DFT results

A neutral Ni-on-Fe antisite (Ni_Fe) in AlNiCoFe (space group F-43m) (cell size N_atoms = 32) was studied in DFT (PBEsol), where its density of electronic states g(E) within roughly 0.4 eV on either side of the Fermi level equals 0.922 states/eV per atom, its spin polarisation near the Fermi level equals -54.21 %, its net spin magnetisation per cell equals 31.74 Bohr magnetons and its highest spin moment of any atom equals 2.758 Bohr magnetons. The (10-10) facet of IST (space group P-3m1) (14.9 Å thick film) was studied in r2SCAN meta-GGA, where its density of electronic states g(E) within roughly 0.2 eV on either side of the Fermi level equals 0.300 states/eV per atom. Within DFT (PBEsol), the (001) surface of MgAu6Zn5 (space group Immm) (13.1 Å film) is found to have a vacuum work function of 4.87 eV. Within BLYP, Zn2Ba (space group Imma) is found to have a density of electronic states g(E) within roughly 0.4 eV on either side of the Fermi level of 0.694 states/eV per atom. Within rVV10, In2SSeTe (space group Cm) is found to have a V/N of 27.5 Å^3/atom. Within HSE06 hybrid DFT, HfZrCGe (space group P-6m2) is found to have a density of electronic states g(E) within roughly 0.4 eV on either side of the Fermi level of 0.298 states/eV per atom. A neutral Cu-on-Co antisite (Cu_Co) (site 2 of 2) in Cu5NiCo2 (space group Pmm2) (cell size N_atoms = 32) was studied in DFT-LDA, where its density of electronic states g(E) within roughly 0.4 eV on either side of the Fermi level equals 0.806 states/eV per atom, its spin polarisation near the Fermi level equals -40.09 %, its net spin magnetisation per cell equals 10.95 Bohr magnetons and its highest spin moment of any atom equals 1.515 Bohr magnetons. The (101) facet of MnRbP (space group P4/nmm) (14.5 Å thick film) was studied in DFT (PBEsol) (remark: doubtful), where its spin polarisation near the Fermi level equals -31.26 %.